First-principles data

crystal & symmetry & system & method & heat of formation [eV/atom] \\
\hline
LiMnAs & P4/nmm & - & HSE06 & -0.7 \\
NbRuAs & F-43m & - & r2SCAN & -0.6 \\
LaCoGe & P4/nmm & without spin polarization & PBE & -0.6 \\
Mg3BN3 & Cmcm & - & r2SCAN & -0.9 \\